Within DD-RSH-CAM, phosphorus substituting for aluminum in cubic Al$_{4}$Sb$_{3}$As (P$\bar{4}$3m, cubic) (ordered alloy) is found to have a distance from the P atom to its nearest neighbour, Sb (charge 0) of 2.60 Å and a displacement of the P atom from the lattice site (charge 0) of 0.11 Å.